DFT results

## ScAg8 (space group I4/mmm), (110) surface, 12.2 Å film
r²SCAN+SOC results
surface energy: 0.93 J/m2

## AlNbO₄ (aluminium niobate) (space group C2/c)
DFT (PBEsol) results
bulk modulus: 231 GPa

## CaRbSb (space group P4/nmm)
HSE06 hybrid DFT results
computed band gap: 2.13 eV

## Al₇As₅Sb₂ (space group R3m), Sn-for-Al substitution (site 7 of 7), 1 in 21
mTASK results
remark: doubtful
net spin moment of the cell: 0.263 μB
largest spin moment on one atom: 0.047 μB

## C₄TiVZr₂ (space group R3m), (112̄0) face, 4.7 Å film
HSE06 hybrid DFT results
remark: doubtful: it includes the strain energy of another functional's geometry
surface energy: 3.44 J/m2

## AlGaSe₃, neutral Al on the Ga site in a sheet, 60-atom cell
HISS results
computed widest gap near the Fermi level: 3.308 eV
computed gap between filled and empty levels: 3.308 eV

## C₂HfTi (space group R3m)
PBEsol+DMFT results
largest lasting moment of a d shell in the paramagnet: 0.041 μB
largest instantaneous moment of a d shell: 1.477 μB

## AgCsKSb (space group Ama2), neutral K monovacancy, 32-atom cell
DD-r²SCANH results
remark: doubtful
net spin moment of the cell: 1 μB

## Mg5In6Al (space group Immm), neutral Mg-on-In antisite (next to 1 Al, 4 In and 7 Mg), 36-atom cell
PBEsol+D3(BJ) results
density of states within about 0.4 eV of the Fermi level: 0.407 states/eV per atom

## AuBi₂Pd₃Sb₆ (space group R3̄), (0001) face, 7.4 Å film
r2SCAN meta-GGA results
work function: 4.01 eV

## C₂InSbV₄ (space group P6̄m2), Zr-for-vanadium substitution (site 2 of 2), 1 in 16
r2SCAN meta-GGA results
density of states within about 0.4 eV of the Fermi level: 0.703 states/eV per atom

## B₂Fe₂Gd (space group I4/mmm)
HSE06 hybrid DFT results
density of states within about 0.2 eV of the Fermi level: 0.313 states/eV per atom
spin polarisation near the Fermi level: -28.17 %
largest spin moment on one atom: 7.088 μB